When Zr on Hf's site next to interstitial N in monoclinic HfO2 (P21/c) (charge +3, atom: Zr with 6 O at 1.99 to 2.31 Å and 1 N at 2.36 Å, part of the defect) is calculated with HSE06 ΔSCF on r2SCAN geometries (remark: such values missed their lab check, which had only other elements), the Zr 3d core-level binding energy shift relative to substitutional Zr on the Hf site in charge state 0 is 0.24 eV. When the removal of one surface atom as TiF4(g) on fluorinated anatase TiO2(001) with 4.7 terminal F per nm², after adsorption of 3.1 HF per nm² (surface area of 1.28 nm² per cell) is calculated with HSE06//r2SCAN+rVV10 (remark: not checked against measurements; a rebuilt layer, which a real surface needn't reach; an upper bound), the removal energy at the easiest site found, with any ligands taken from the surface is 2.49 eV. When a Zn atom (bonded to 5 O; 3.51 Å from the defect) at an O vacancy holding one H (charge -1; as H on metal; the missing O was bonded to 1 Ga and 2 Zn; nearest metals Ga at 1.8 Å, Zn at 1.9 Å, Zn at 2.5 Å, Ga at 2.9 Å and Zn at 3.4 Å) in amorphous oxide with a metal composition of In:Ga:Zn = 1:3:6 is calculated with HSE06 on r2SCAN geometries (remark: such values missed their lab check; a learned potential made the glass; it may ionize in a larger cell; metals trap two of the electrons, and in HSE06 such forms are almost never as stable as charge +1), the electric quadrupole interaction constant C_Q(⁶⁷Zn) is 17.8 MHz. When the Al–H complex (Al(Zr)–H(i)) in ordered Hf0.5Zr0.5O2 (Pc) (net spin moment: 1 μB for charge -1, 0 μB for charge -2, metastable defect configuration for charge -2) is calculated with DFT-r2SCAN (remark: one charge is never the lowest (negative U); one charge would lose its carrier to a band; the host also self-traps holes; such values missed their lab check), the spectral width of the emission at T = 0 K (h⁺ capture, initial q = -2) is 0.48 eV. When an added F atom (bonded to 1 Sn at 2.10 Å, 1 Ga at 2.12 Å and 1 Zn at 2.18 Å; 5.9 Å into the amorphous InGaZnO4 from the interface) at Sn on Ga's site with added F (charge 0; 5.0 Å into the amorphous InGaZnO4 from the interface) in a stack of simulation model 2 of a non-crystalline SiO2 layer over non-crystalline InGaZnO4 is calculated with HSE06 ΔSCF (remark: atoms' shifts narrowly missed their lab check; one small model of the interface), the F 1s core-level binding energy referenced to the a-InGaZnO4 VBM (calibrated against one experimental line) is 682.12 eV. We ran optB86b-vdW on r2SCAN geometries on a Rh-on-Zr substitution in zirconium(IV) carbide (ZrC) (Fm-3m) (element-rich limits at μi = μi(pure element) or where a vacancy formation energy reaches zero, other compounds neglected) (remark: not checked against measurements) and found that its solution energy of Rh under Zr-rich conditions, relative to bulk Rh is 3.68 eV and its solution energy of Rh under C-rich conditions, relative to bulk Rh is 2.50 eV. We ran HISS on Ag on Al's site in α-Al2O3 (R-3c) (net spin 2 μB at charge 0 and 1 μB at charge -1) (remark: such values missed their lab check) and found that its vertical emission energy for recombination of a conduction band electron with the defect in charge state 0 is 4.88 eV, its vertical optical transition energy for electron ionization at q = -1 is 7.42 eV, its vertical emission energy for radiative capture of a hole by the defect in charge state -1 is 2.03 eV and its vertical optical transition energy for hole ionization at q = 0 is 4.57 eV. We ran DFT-HSE06 on Sn on Zn's site next to a vacancy of Zn in zinc-blende ZnS (F-43m) (in the lowest form on its migration path) (remark: a rival form or path lies close; not checked against measurements) and found that its defect relaxation volume for q = 0 is 3.8 Å³. When the reaction AlH(CH3)2* → AlH(CH3)* + CH3* on Al/Ni-terminated NiAl(110) precovered with 7.5 Cl per nm² (in-plane cell area 0.94 nm²) is calculated with optB88-vdW//rev-vdW-DF2 (remark: the same calculation in rev-vdW-DF2 missed its lab check on clean surfaces' barriers), the ETS − E(separately adsorbed products) is 0.77 eV, the energy of the activated complex relative to the reactant in the gas phase is -1.27 eV and the transition-state destabilisation relative to the clean surface, both energies referenced to the gas (positive = less stable) is 0.02 eV. When Nb_3 adsorbed on pristine β-Si3N4(0001) (minimum-energy configuration found, non-reacted with the surface) is calculated with r2SCAN+rVV10 (remark: this method missed its lab check; an atom lies within the surface; includes a change of depth between the clusters; a much lower form may have been missed; rests on an intact structure that is metastable against reacting with the surface; the surface is metastable, as it has a lower form), the energy to remove one atom from the cluster as an isolated adatom is -0.65 eV. We ran rev-vdW-DF2//r2SCAN+rVV10 on the reaction O-SiH2(NHtBu)* + NH2 → O-SiH(NHtBu)* + NH3 (hydrogen abstraction by a radical; following O-H* + SiH2(NHtBu)2 → O-SiH2(NHtBu)* + tBuNH2; the grafted Si is bonded to one O of the surface) on SiO2(101) (α-cristobalite, 4.9 single silanols/nm²) (in-plane supercell area of 1.63 nm²) (remark: not checked against measurements; no other adsorption site was searched) and found that its reactant adsorption energy (negative if bound) is -0.47 eV. We ran r2SCAN on r2SCAN+rVV10 geometries on a C atom (bonded to 3 H and C) of intact adsorbed butanal on amorphous Si2N2O with 1.7 NH2, 3.4 OH and 3.4 NH per nm² (coverage 0.85 per nm²) (remark: one small patch, and a learned potential made the glass; the surface is metastable, as it has a lower form) and found that its Bader atomic charge q(C) in the electronic ground state is 0.03 e, its net Bader charge of the core-ionized carbon atom, core-hole charge included is -1.07 e and its Bader electrons gained by the adsorbate upon core-hole creation (overestimates the charge transfer) is 0.11.